YFeCo3B in P6/mmm, point defect Al_B, sublattice concentration 1/6 / HSE06 / density of electronic states g(E) within roughly 0.4 eV on either side of the Fermi level: 0.289 states/eV per atom / spin polarization around the Fermi energy: -18.97 % / net spin magnetization integrated over the cell: 38.8 Bohr magnetons / largest single-site spin moment (m_max): 3.096 Bohr magnetons
CoNiCu2 in P-6m2, Zn substituting for Co, 12.5% Zn / PBEsol / density of electronic states g(E) within roughly 0.4 eV on either side of the Fermi level: 1.004 states/eV per atom / spin polarization around the Fermi energy: -33.03 % / net spin magnetization integrated over the cell: 10.96 Bohr magnetons / largest single-site spin moment (m_max): 1.606 Bohr magnetons
Ti3Ag2 in I4/mmm / r2SCAN+D3(BJ) / density of electronic states g(E) within roughly 0.4 eV on either side of the Fermi level: 1.013 states/eV per atom
Fe2CoGa in P4/mmm, point defect Ru_Co, sublattice concentration 1/8 / BEEF-vdW / density of electronic states g(E) within roughly 0.4 eV on either side of the Fermi level: 0.769 states/eV per atom / spin polarization around the Fermi energy: -56.94 % / net spin magnetization integrated over the cell: 48.87 Bohr magnetons / largest single-site spin moment (m_max): 2.491 Bohr magnetons
Mg3TiRh4 in P4/mmm, Au substituting for Rh, 1 in 16 / r²SCAN / density of electronic states g(E) within roughly 0.4 eV on either side of the Fermi level: 0.327 states/eV per atom
Sr2Ag3InGa4 in P-4m2 / PBEsol / density of electronic states g(E) within roughly 0.4 eV on either side of the Fermi level: 0.458 states/eV per atom
SrY2Al9 in R-3m / HSE06 / density of electronic states g(E) within roughly 0.4 eV on either side of the Fermi level: 0.365 states/eV per atom
SrRuGe3 in P63/mmc, (11-20) surface, 12.3 Å film / PBEsol / density of electronic states g(E) within roughly 0.4 eV on either side of the Fermi level: 0.504 states/eV per atom
HfTa5C6 in P-3m1, neutral Hf-on-Ta antisite (site 2 of 3), 48-atom cell / r2SCAN+SOC / density of electronic states g(E) within roughly 0.4 eV on either side of the Fermi level: 0.289 states/eV per atom
ZrPd5As in P4/mmm, neutral point defect V_Zr, 28-site supercell / r²SCAN / density of electronic states g(E) within roughly 0.4 eV on either side of the Fermi level: 0.301 states/eV per atom
Sc25Cd2N27 in R-3m, dopants on mutually distant sites / r2SCAN+rVV10 / density of electronic states g(E) within roughly 0.4 eV on either side of the Fermi level: 0.218 states/eV per atom
YScRuAg in P4mm / r2SCAN+D3(BJ)-ATM / density of electronic states g(E) within roughly 0.4 eV on either side of the Fermi level: 0.518 states/eV per atom
BaSrMg5Ag5 in Pmmm / r²SCAN / density of electronic states g(E) within roughly 0.4 eV on either side of the Fermi level: 0.496 states/eV per atom / enthalpy of mixing ΔH_mix from the Pmmm end members Sr2Mg5Ag5 and Ba2Mg5Ag5: 0.451 meV/atom
Co3IrPt4Si4 in I-42m / SOGGA11 / density of electronic states g(E) within roughly 0.4 eV on either side of the Fermi level: 0.840 states/eV per atom / enthalpy of mixing ΔH_mix from the P4/nmm end members CoPtSi and IrPtSi: -1.021 meV/atom
ordered Hf0.25Zr0.75Se1.5Te0.5 in P3m1, point defect Sb_Se (site 2 of 6), sublattice concentration 1/24 / HSE06+D3(BJ) / density of electronic states g(E) within roughly 0.4 eV on either side of the Fermi level: 0.142 states/eV per atom
Y2Rh3Cu in R-3m / r²SCAN / density of electronic states g(E) within roughly 0.4 eV on either side of the Fermi level: 0.690 states/eV per atom
Ti3ZnAl in C2/c, point defect Si_Al, sublattice concentration 1/6 / PBEsol / density of electronic states g(E) within roughly 0.4 eV on either side of the Fermi level: 0.959 states/eV per atom
TiTaNbRh in P4mm, point defect Au_Rh, 25% Au substitution / vdW-DF-cx / density of electronic states g(E) within roughly 0.4 eV on either side of the Fermi level: 0.857 states/eV per atom
Ta2NbSb in P42/mmc / MS-PBEl / density of electronic states g(E) within roughly 0.4 eV on either side of the Fermi level: 0.564 states/eV per atom
Nb2W2S7Te in P3m1 / GFN1-xTB (tight binding) / density of electronic states g(E) within roughly 0.4 eV on either side of the Fermi level: 0.585 states/eV per atom
Mg2YPd3 in P4/mmm, point defect Ca_Y, sublattice concentration 1/4 / MS0 / density of electronic states g(E) within roughly 0.4 eV on either side of the Fermi level: 0.401 states/eV per atom
Y3NiSn5 in P31m, Bi substituting for Sn (9-fold site), 1 in 15 / LDA / density of electronic states g(E) within roughly 0.4 eV on either side of the Fermi level: 0.614 states/eV per atom
Hf2Nb2VC5 in R-3m / r2SCAN+SOC / density of electronic states g(E) within roughly 0.4 eV on either side of the Fermi level: 0.308 states/eV per atom
ordered In2S0.5Se0.5Te2 in Cm / LDA / density of electronic states g(E) within roughly 0.4 eV on either side of the Fermi level: 0.264 states/eV per atom
Ba2GaBi5 in I4mm, neutral point defect N_i, 32-site supercell / HSE12s / density of electronic states g(E) within roughly 0.4 eV on either side of the Fermi level: 0.398 states/eV per atom
CoFe in P4mm, neutral point defect Co_Fe (site 2 of 4), 32-site supercell / r²SCAN / density of electronic states g(E) within roughly 0.4 eV on either side of the Fermi level: 0.528 states/eV per atom / spin polarization around the Fermi energy: -52.07 % / net spin magnetization integrated over the cell: 75.13 Bohr magnetons / largest single-site spin moment (m_max): 3.081 Bohr magnetons
ordered Hf0.8Zr0.2S1.6Te0.4 in P3m1, point defect As_S (site 2 of 8), sublattice concentration 1/24 / HSE06+D3(BJ) / density of electronic states g(E) within roughly 0.4 eV on either side of the Fermi level: 0.140 states/eV per atom
MnPd6Ni in P4/mmm, point defect Li_Pd (next to 2 Mn, 2 Ni and 8 Pd), sublattice concentration 1/24 / r²SCAN / density of electronic states g(E) within roughly 0.4 eV on either side of the Fermi level: 0.805 states/eV per atom / spin polarization around the Fermi energy: -35.19 % / net spin magnetization integrated over the cell: 27.3 Bohr magnetons / largest single-site spin moment (m_max): 4.261 Bohr magnetons
MoCo2Cu in I4/mmm / r2SCAN-L / density of electronic states g(E) within roughly 0.4 eV on either side of the Fermi level: 0.749 states/eV per atom
ScCuSnSe2Te in Cmcm, point defect Tl_Sn, sublattice concentration 1/6 / HSE06 / density of electronic states g(E) within roughly 0.4 eV on either side of the Fermi level: 0.125 states/eV per atom
TaWMo2Ge4Si4 in Imm2 / r2SCAN+SOC / density of electronic states g(E) within roughly 0.4 eV on either side of the Fermi level: 0.257 states/eV per atom
Ba7Bi3O2 in I4/mmm, point defect Sb_Bi (9-fold site), sublattice concentration 1/6 / PBEsol / density of electronic states g(E) within roughly 0.4 eV on either side of the Fermi level: 0.449 states/eV per atom